Computed values

* MoPd2Zn in P4/mmm: r²SCAN field gradient Vzz (Mo) -3.34 ×10²¹ V/m², field gradient's asymmetry (Mo) 0.00, quadrupole coupling size (Mo) 1.77 MHz, highest NQR line (Mo) 0.532 MHz, field gradient Vzz (Pd) 3.20 ×10²¹ V/m², field gradient's asymmetry (Pd) 0.00
* GeMn3N in I4/mcm: r²SCAN (remark: metallic, and in good metals electrons carry most of the heat) bulk over shear modulus 1.80, longitudinal sound speed 5.21 km/s, transverse sound speed 2.95 km/s, mean sound speed 3.28 km/s, Debye temperature 420 K, minimum lattice thermal conductivity 1.1 W/(m K)
* Ag3F7Ti in R3m: r²SCAN elastic constant (C11) 91.3 GPa, elastic constant (C12) 53.9 GPa, elastic constant (C13) 59.0 GPa, elastic constant (C33) 111 GPa, elastic constant (C44) 20.5 GPa, elastic constant (C14) 7.1 GPa
* Cu6Sc5Y in Immm: r²SCAN colour CIELAB (L*) 70, colour CIELAB (a*) 2, colour CIELAB (b*) 14, colour CIELAB (C*) 14